Calculated properties

reduced-density amorphous InGaZnO4 (ρ = 5.53 g cm⁻³), In atom (bonded to 5 O; 3.22 Å from the defect) at an O vacancy holding one H (charge -1; as H on metal; the missing O was bonded to 1 Ga and 3 Zn; nearest metals Zn at 2.0 Å, Ga at 2.2 Å, Zn at 2.5 Å, Zn at 2.5 Å and Zn at 2.7 Å) | LAK on r2SCAN geometries (remark: such values missed their lab check, which had only other elements; a learned potential made the glass; it may ionize in a larger cell; metals trap two of the electrons, and in HSE06 such forms are almost never as stable as charge +1) | quadrupole coupling C_Q of ¹¹⁵In: -214 MHz